First-principles data

| compound | system | theory | remark | sphere-projected magnetic moment of the leaving fragment at 12.67 fs [Bohr magnetons] | sphere-projected magnetic moment of the leaving fragment at 22.8 fs [Bohr magnetons] | sphere-projected magnetic moment of the leaving fragment at 35.78 fs [Bohr magnetons] | sphere-projected magnetic moment of the leaving fragment at 49.22 fs [Bohr magnetons] | sphere-projected magnetic moment of the leaving fragment at 64.9 fs [Bohr magnetons] | sphere-projected magnetic moment of the leaving fragment at 82.01 fs [Bohr magnetons] |
|---|---|---|---|---|---|---|---|---|---|
| initially bare monoclinic HfO2(-111), then modified (O replaced by 2 F: 0.8 per nm²) | recoil ejection of HfF from the surface, kick along the outward normal to the group HfF as a whole with ligands that it shared with its neighbours, which has 6 Hf-O and 2 F-Hf bonds to the surface and whose Hf lies 1.59 Å below the highest atom, 1.31 nm² cell at 0 K, one trajectory after a recoil of 22.75 eV, the departing fragment being the kicked atoms with any ligands that hung on them, less any that have broken away | r²SCAN molecular dynamics | may be off, as the trajectory didn't conserve energy well | 0.00 | 0.00 | 0.00 | 0.00 | 0.00 | 0.00 |